DFT results

Q: What does r2SCAN give for CuSn2Sb (R-3m)?
A: The resistivity times mean free path, ρλ (along c) is 7.019 10⁻¹⁶ Ω m².

Q: What does SevenNet-l3i5 (machine-learned potential) give for Ta3W2Mo (P4/mmm, tetragonal) (remark: without LO-TO splitting)?
A: The highest zone-center phonon frequency is 185 cm⁻¹.

Task: estimate the LDA result for BaSrAu4 (Immm).
Answer: density of states within about 0.2 eV of the Fermi level 0.309 states/eV per atom

Task: estimate the HSE03 result for TiAl2 (Cmmm) (remark: without LO-TO splitting).
Answer: highest zone-center phonon frequency 354 cm⁻¹

Task: estimate the HISS result for TaWC (Cm, monoclinic).
Answer: volume 12.8 Å³ per atom

Task: estimate the rSCAN result for wurtzite aluminum antimonide (P6_3mc, hexagonal) (+1.5% biaxial strain in the (0001) plane).
Answer: energy relative to the unstrained cell 5.154 meV/atom and mean in-plane stress, positive in tension 1.838 GPa

Task: estimate the r2SCAN result for MnNiO2 (Cmmm, orthorhombic) (at 12 GPa).
Answer: computed band gap 0.00 eV

Q: What does LDA give for SrMg2P2O8 (R-3, rhombohedral)?
A: The hole mass (harmonic mean over directions) is 2.269 m_e.

Task: estimate the r2SCAN result for dicopper tin trisulfide (Imm2, orthorhombic).
Answer: longest distance from S to its first shell of neighbours 2.513 Å

Q: What does SCAN give for NaTaN2 (R-3m, rhombohedral) (at 5 GPa)?
A: The computed smallest direct gap is 2.188 eV.

Q: What does r2SCAN give for ordered HgS0.2Se0.8 (R3m, rhombohedral)?
A: The computed band gap is 0.00 eV.

Q: What does LDA give for NbAgCo3Ni (R3m, rhombohedral)?
A: The density of states within about 0.4 eV of the Fermi level is 1.196 states/eV per atom, the spin polarisation near the Fermi level is -24.22 % and the largest spin moment on one atom is 0.447 μB.